Calculated properties

Q: What does harmonic transition-state theory on RPBE//rev-vdW-DF2 give for the MoSi₂(101̄1) surface reaction Si₂Cl₆* → SiCl₂SiCl₃* + Cl* (hexagonal crystal structure, Si-terminated slab) (remark: the reactant is unbound in this method, so this means little)?
A: The 200 °C forward rate constant, log10(k/s⁻¹) is -0.1, the 300 °C forward rate constant, log10(k/s⁻¹) is 2.0 and the 400 °C forward rate constant, log10(k/s⁻¹) is 3.5.

Task: estimate the ωB97M-V/C-PCM//B3LYP-D4 result for the wet-etch step in which aqueous HF₂⁻ and NH₄⁺ together break the Si-O bond of the SiO₂ model Si(OH)F₂-OSi(OH)₃ (3 further explicit waters, etchant at 1 mol/L, its parts already together, associative path) (remark: this method missed its lab check).
Answer: ΔG‡(25 °C, largest rise from reactants or any earlier minimum) 33.9 kJ/mol and common logarithm of the transition-state theory (TST) rate per bond per second with 1 molar pre-associated etchant at 25 °C 6.9

Q: What does HSE06 give for interstitial C near SiO₂ on the (0001) and (000-1) faces of 4H-SiC (0.7 Å into the 4H-SiC from interface 2, the C face, (000-1), of 4H-SiC against SiO2, bonded to 1 C + 3 Si at charge +2, bonded to 1 C + 1 H + 2 Si at charge -2) (remark: one site in one model; the defect moves or rebonds away from this site; its depth differs with its charge; this method missed its lab check)?
A: The 0/-1 trap level above the valence band edge of 4H-SiC is 2.57 eV, the E_CBM − ε(0/-1) in 4H-SiC is 0.56 eV, the (0/-1) charge transition level above the VBM of amorphous SiO₂ is 4.93 eV and the trap level (0/-1) below E_C of a-SiO₂ is 2.55 eV.

Task: estimate the r2SCAN+rVV10 result for a short-circuited Rh(001)/PbTiO₃(001)/Rh(001) capacitor with a tetragonal P4mm film (17 cation planes thick, ending in PbO, fcc Rh strained to fit the film, abrupt single-domain model, planes counted from the interface that the polarization points away from) (remark: not checked against measurements).
Answer: mean QTAIM charge of the cations in cation plane 1 1.39 e, mean QTAIM charge of the cations in cation plane 2 2.28 e, mean QTAIM charge of the cations in cation plane 3 1.43 e, mean QTAIM charge of the cations in cation plane 4 2.29 e, mean QTAIM charge of the cations in cation plane 5 1.43 e and mean QTAIM charge of the cations in cation plane 6 2.29 e

Task: estimate the PBEsol on r2SCAN+rVV10 geometries result for a free-standing (101) film of 8 cation layers cut from polar orthorhombic (Pca21) Hf0.5Zr0.5O2 (polar axis c, Hf and Zr in alternate planes, with 2 × (F⁻ added on the positive face and O replaced by F on the negative face) per 37 Å² cell) (remark: not checked against measurements).
Answer: bulk energy of the parent phase with respect to monoclinic P21/c bulk 55.2 meV per cation

Task: estimate the r2SCAN result for Si (Fd-3m) with Bi on 1.56% of the Si sites (7.7×10²⁰ cm⁻³) (periodic array of neutral dopants, at the undoped r2SCAN lattice, no spin-orbit coupling) (remark: not checked against measurements).
Answer: number of conduction-band electrons per donor 1

Q: What does r2SCAN+rVV10 give for the reaction MgCl* + F* + SiCl4(g) → MgCl2* + SiFCl3(g) at a top Mg atom (originally bonded to 5 F) on MgF2(110) (1.58 nm² cell) (remark: not checked against measurements; a state may be metastable)?
A: The reaction energy of the ligand uptake step is -0.28 eV.

Task: estimate the optB88-vdW//r2SCAN+rVV10 result for the reaction HfCp(NMe2)3 → C11H22HfN3* + H* (by C-H scission; HfCp(NMe2)3 = (cyclopentadienyl)tris(dimethylamido)hafnium) at a full inhibitor layer of iodoethane (bound by EtI → C2H4* + I* + ½ H2; 2.7 per nm²) on clean W(110) (1.48 nm² cell) (remark: not checked against measurements; a product has no bond to the surface, and might desorb; the inhibitors move aside, over an unknown barrier).
Answer: reaction energy to the adsorbed products, relative to the separated reactants -0.45 eV

Q: What does PBEsol give for the band of the Hf-Cl stretch of Cl bonded to Hf (one mode per cell) at the reacting site before the step (O)2HfCl2* + H2O → (O)2HfCl(OH)* + HCl (earlier: HfCl4 binds at O-H and loses Cl as HCl, then the grafted group loses Cl as HCl to another O-H) on hydroxylated monoclinic HfO2(-111), with 2.3 terminal OH and 2.3 bridging OH per nm² (1.3 nm² cell)?
A: The avg. bond length (stretching bonds) is 2.340 Å.

Task: estimate the r2SCAN-D4//ωB97X-D3(BJ) result for the gas-phase dissociative electron attachment e⁻ + Mo(CF3)F5 → MoF5 + CF3⁻ (remark: not checked against measurements).
Answer: thermodynamic threshold energy at 0 K -0.33 eV

Task: estimate the PBE0-D3(BJ)//ωB97X-D3(BJ) result for the gas-phase dissociative ionization e⁻ + Ir(MeCp)(C4H6) → Ir(C4H6)⁺ + MeCp + 2 e⁻ (ligand: butadiene) (remark: not checked against measurements).
Answer: thermodynamic threshold energy at 0 K 11.69 eV

Q: What does rev-vdW-DF2 give for the reaction RuO(EtCp)* → Ru(EtCp)* + O* on Ru(10-11)?
A: The transition-state Ru–O bond length for the bond being broken is 2.46 Å, the ν_imag of the transition state (magnitude, slab frozen) is 133 cm^-1, the net Bader charge of the adsorbate at the transition state is -0.59 e and the ΔE_ZPE‡ for the forward reaction is -0.02 eV.